First-principles data

r²SCAN+rVV10 predicts that a neutral N atom on Si's site in biaxially strained (+3.0%) clean Si(001)-(2×1) (surface supercell of 2.51 nm²) (remark: a bare dimer is flat rather than buckled in some state; on this stretched face a flat dimer may be lower) has a mean length of the N atom's bonds to the host (in the ninth atomic layer) of 1.86 Å.